Crystal & System & Functional & Remark & C_Q(¹¹⁵In) [MHz] \\
\hline
amorphous InGaZnO4 (cooled at 3 K/ps) & In atom (bonded to 4 O and 1 H; to 5 O without the defect; 2.05 Å from the defect) at an O vacancy holding one H (charge +1; as H on metal; the missing O was bonded to 2 In and 1 Zn; nearest metals Zn at 1.8 Å, In at 2.1 Å, In at 2.1 Å, Ga at 3.3 Å and Zn at 3.5 Å) & HSE06 on r²SCAN geometries & such values missed their lab check, which had only other elements; a learned potential made the glass & -180 \\